Simulation summary

crystal, case, functional, remark, result
a free-standing (101) film of 8 cation layers cut from polar orthorhombic (Pca21) HfO2, "polar axis c, with 1 × (O replaced by N on the positive face and H⁺ added on the negative face) per 36 Å² cell", PBEsol on r2SCAN+rVV10 geometries, not checked against measurements, "surface formation energy (mean of both faces, relative to the crystal and free NH3 and H2O at 0 K) 1.94 J/m^2; energy measured from bulk monoclinic (P21/c) and reservoirs of free NH₃ and H₂O at 0 K 612.2 meV per cation; bulk energy difference ΔE, parent phase minus monoclinic (P21/c) phase 60.0 meV per cation; reaction energy per pair of surface charges added to the bare film, consuming NH₃ and releasing H₂O (negative = favorable) -0.115 eV"
freestanding (-111)-oriented monoclinic Hf₀.₅Zr₀.₅O₂ (P21/c) thin film with a thickness of 2 cation layers, "44 Å² in-plane cell with alternate Hf and Zr layers, 4 O replaced by 4 × 2 F at each of the two surfaces", PBEsol on r2SCAN+rVV10 geometries, not checked against measurements; it may have no barrier to the lower form; only metastable, "surface formation energy (mean of both faces, relative to the crystal and free HF and H2O at 0 K) -0.82 J/m^2; energy measured from bulk monoclinic (P21/c) and reservoirs of free HF and H₂O at 0 K -563.5 meV per cation; substitution energy per O replaced with 2 F, relative to the clean slab, with HF as reactant and H₂O as by-product (negative if exothermic) -1.317 eV; magnitude of the vacuum-level offset between the two faces 0.50 eV"
freestanding (110)-oriented monoclinic ZrO₂ (P21/c) thin film with a thickness of 8 cation layers, "surface substitution 3 O → 2 N, coverage 1 per 39 Å² on each side", HSE06 on r2SCAN+rVV10 geometries, not checked against measurements, "surface formation energy (mean of both faces, relative to the crystal and free NH3 and H2O at 0 K) 3.23 J/m^2; energy measured from bulk monoclinic (P21/c) and reservoirs of free NH₃ and H₂O at 0 K 972.3 meV per cation; reaction energy per 3 O replaced by 2 N in the bare film, consuming NH₃ and releasing H₂O (negative if favorable) 4.481 eV; magnitude of the vacuum-level offset between the two faces 0.01 eV; ionization potential change ΔI compared with the bare slab (bulk valence band top to vacuum level, both faces averaged) -0.24 eV"